Formula, System, Functional, Remark, Longest intra-adsorbate Ni-N bond length [Å], Longest intra-adsorbate C-N bond length [Å]
Ni(iPr-amd)2 adsorbed on Ni/Si-terminated NiSi(111) precovered with 7.8 Ni per nm², "1.54 nm² cell, iPr-amd: N,N'-diisopropylacetamidinate", rev-vdW-DF2, "the surface itself rearranges; close to its periodic image, so may depend on the cell's size", 2.04, 1.51